DFT results

With DFT (r2SCAN), we obtain for W2TaAl2LiN6 in Cmc2_1, no. 36 a mean atomic volume of 10.1 A^3/atom.
Calculations on AcSBr in P21/c with r²SCAN+rVV10 yield a mean atomic volume of 32.2 A^3/atom.
With DFT (r2SCAN), we obtain for AcPd2Pb in Pmma a mean atomic volume of 24.5 A^3/atom.
Calculations on NaPb6GdTh8Cl48 in P-3 with r²SCAN+rVV10 yield a mean atomic volume of 30.7 A^3/atom.
Calculations on Ag3Au6Zn in P21/m with DFT (r2SCAN) yield a mean atomic volume of 17.1 A^3/atom.
With DFT (r2SCAN), we obtain for Rb2SiBr4 in P21/m a mean atomic volume of 36.3 A^3/atom.
With DFT (r2SCAN), we obtain for W8Ti in I4/mmm, no. 139 a mean atomic volume of 15.9 A^3/atom.
With hybrid DFT (HSE06), we obtain for Pd7Se4 in P-43m, no. 215 a mean atomic volume of 18.5 A^3/atom.